Computed values

r²SCAN+rVV10 predicts that a Cl atom (in AlCl2; bonded to Al, and to Ta of the surface) of the adsorbed product of the step AlCl3 → AlCl2* + Cl* on clean (110) surface of tantalum (θ = 0.81 nm⁻²) (remark: the product may have lower forms) has a r(Cl-Al) of 2.34 Å, a distance from adsorbate Cl to the bonded surface Ta atom of 2.50 Å and a vertical position with respect to the top non-H surface atom prior to adsorption of 2.7 Å.
r²SCAN+rVV10 predicts that a Cl atom (bonded to Al; accepting an H bond from O; one of 3 alike) of intact adsorbed AlCl3 on AlN(0001) surface with 3/4 of the topmost Al atoms terminated by OH and the remaining 1/4 by H₂O (θ = 1.00 nm⁻²) (remark: the slab has an unscreened polarization field; the surface is metastable, as it has a lower form; a bond of the surface opens) has a r(Cl-Al) of 2.30 Å, an acceptor···H separation in the H bond accepted from O–H of 1.89 Å and a vertical position with respect to the top non-H surface atom prior to adsorption of 2.3 Å.